Formula  Symmetry  Case  Functional  Remark  Surface energy γ [J/m²]
V4Mn3Os  Pmmm  (102) surface  r²SCAN  -  2.66
Ti$_3$GaO  Cmcm  (131)-oriented surface  r²SCAN  -  1.94
rhombohedral perovskite BiAlO$_3$  -  (11-20)-oriented surface  r²SCAN  perhaps lowered by a distortion  0.98
Cr$_2$Rh$_3$  I4/mmm  (107)-oriented surface  r²SCAN  -  2.18